Simulation summary

1. NdTe (neodymium monotelluride), (001)-cut slab, approximately 10 Å thick, with Y on the outermost Nd sites: r2SCAN meta-GGA calculated band gap 0.00 eV
2. HfAu₅(100) slab [No. 12], 8.8 Å thick film: r2SCAN meta-GGA calculated band gap 0.00 eV
3. Ta₄Ir₅Zn(101) slab [No. 123], 11.4 Å thick film: HSE06 hybrid DFT calculated band gap 0.00 eV
4. AlSe (aluminum monoselenide) [No. 186]: BLYP+D3(BJ) calculated band gap 1.12 eV
5. Cd4MnS4Se [I-4]: HSE06 hybrid DFT calculated band gap 1.87 eV
6. MnRhTe, (110)-cut slab, thickness: approx. 11 Å, indexing: ordered cell: r2SCAN meta-GGA calculated band gap 0.00 eV
7. BaSr₃La₄N₄Se₄ [No. 1]: AM05 calculated band gap 1.41 eV
8. Sr₂Ga₂Al(010) slab [No. 12], 9.2 Å thick film: SOGGA calculated band gap 0.00 eV